First-principles data

## Cd4HgTe5 in Cm, (010) surface, 6.9 Å film
WC results
CBM depth below vacuum: 3.7 eV